Calculated properties

Li2VBiO6 in R3 / B3LYP / calculated VBM–CBM gap 2.78 eV
RuFe3Si4 in R3 / GW (G0W0 from PBE) (remark: doubtful: the step to a band edge, which was taken from another method's bands, may not hold here) / calculated VBM–CBM gap 0.16 eV